DFT results

ordered Zn0.5Cd0.5S0.25Se0.25Te0.5 in Fmm2
functional: HSE
mean distance from Zn to its 4 nearest neighbours: 2.560 Å

Cd<sub>3</sub>ZnSSe<sub>2</sub>Te in Amm2
functional: r²SCAN
mean distance from Zn to its 4 nearest neighbours: 2.511 Å

Zn<sub>3</sub>Au<sub>2</sub>Sr<sub>2</sub>Si<sub>3</sub> in C2
functional: GGA-PBEsol
mean distance from Zn to its 4 nearest neighbours: 2.554 Å
mean distance from Si to its 4 nearest neighbours: 2.527 Å

Zn<sub>4</sub>Mg<sub>2</sub>SSe<sub>2</sub>Te<sub>3</sub> in Pm
functional: r²SCAN
mean distance from Zn to its 4 nearest neighbours: 2.551 Å
mean distance from Mg to its 4 nearest neighbours: 2.643 Å

CdZn<sub>2</sub>HgSSe<sub>3</sub> in Cm
functional: HSE
mean distance from Zn to its 4 nearest neighbours: 2.457 Å
mean distance from Cd to its 4 nearest neighbours: 2.612 Å

ZnMg<sub>3</sub>Hg<sub>2</sub>S<sub>4</sub>Se<sub>2</sub> in Pm
functional: HSE
mean distance from Zn to its 4 nearest neighbours: 2.443 Å
mean distance from Mg to its 4 nearest neighbours: 2.487 Å

Zn<sub>3</sub>MgSi<sub>4</sub>As<sub>8</sub> in P1
functional: r²SCAN
mean distance from Zn to its 4 nearest neighbours: 2.470 Å

HfZnMgO<sub>4</sub> in Cm
functional: r²SCAN
mean distance from Zn to its 4 nearest neighbours: 1.978 Å
mean distance from Mg to its 4 nearest neighbours: 1.968 Å

Zn6Te5Se in Cm
functional: HSE
mean distance from Zn to its 4 nearest neighbours: 2.631 Å

CdZn<sub>3</sub>Mg<sub>2</sub>Se<sub>4</sub>Te<sub>2</sub> in Cm
functional: HSE
mean distance from Zn to its 4 nearest neighbours: 2.540 Å
mean distance from Cd to its 4 nearest neighbours: 2.696 Å

In<sub>4</sub>Al<sub>2</sub>ZnMgSr<sub>4</sub> in P1
functional: r²SCAN
mean distance from Zn to its 4 nearest neighbours: 2.855 Å

ZnBe<sub>2</sub>Hg<sub>2</sub>MgS<sub>6</sub> in Cm
functional: r²SCAN
mean distance from Zn to its 4 nearest neighbours: 2.328 Å
mean distance from Be to its 4 nearest neighbours: 2.154 Å